Task: estimate the LDA result for CaCdF4 (#123) (+1.6% biaxial strain parallel to (100), zero out-of-plane strain) (remark: doubtful; without LO-TO splitting).
Answer: ω_max(Γ) 389 1/cm

Q: What does GGA-PBE give for LaScO3 (#156) (remark: doubtful: the cell is unstable against strain in DFT)?
A: The C11 is 181.8 GPa, the C12 is 135.1 GPa, the C13 is 63.68 GPa, the C33 is 110.4 GPa and the C44 is 54.20 GPa.